DFT results

| formula | space group | system | theory | surface formation energy [J/m^2] |
|---|---|---|---|---|
| hexagonal LiBeSb | P6_3mc | (10-10) face | DFT (r2SCAN) | 0.67 |
| Au7ZnAl2 | I4/mmm | (101) surface | DFT (r2SCAN) | 0.85 |
| orthorhombic PbSnS2 | Pmc2_1 | (110) face | r2SCAN+rVV10 | 0.40 |
| wurtzite cadmium(II) selenide | - | (10-10) face | r2SCAN+rVV10 | 0.43 |